Calculations on Cl2 on an initially clean (111) surface of CoSi2, topmost layers Si-Co-Si (coverage 0.91 per nm², reacted: split into 2 × Cl (on Co and Si), 1 Cl-Cl bond opened) with r2SCAN+rVV10 yield a net atomic (Bader) charge on the original adsorbate atoms of -1.35 e and a work function change upon adsorption of -0.18 eV.
With r2SCAN+rVV10, we obtain for Cl2 on the bare TiN(100) surface (coverage 0.86 per nm², reacted: split into 2 × Cl (on Ti), 1 Cl-Cl bond opened) a net atomic (Bader) charge on the original adsorbate atoms of -1.34 e and a work function change upon adsorption of 1.59 eV.
Calculations on HI adsorbed on bare Ge(100), with buckled dimers (p(2×2)) (coverage 0.78 per nm², reacted: split into I (on Ge) and H (on Ge), 1 I-H bond opened) with r2SCAN+rVV10 yield a net atomic (Bader) charge on the original adsorbate atoms of -0.66 e and an E_vac(after adsorption) − E_vac(before adsorption) of 0.21 eV.
Calculations on B2H6/Ta(110), clean surface (coverage 0.81 per nm², reacted: split into 2 × BH2 (on Ta) and 2 × H (on Ta), 4 B-H bonds opened) with r2SCAN+rVV10 yield a net atomic (Bader) charge on the original adsorbate atoms of -2.89 e and a work function change upon adsorption of -0.05 eV.